{"formula": "CdMgO₂ (10-10) surface", "sg": "#166", "case": "5.4 Å film", "xc": "r2SCAN", "surface formation energy [J m-2]": 1.76}
{"formula": "copper (Cu)", "case": "neutral C interstitial (Cᵢ), 27-atom cell", "xc": "PBE+D3", "average DOS within approximately ±0.4 eV of the Fermi level [states/eV per atom]": 0.316}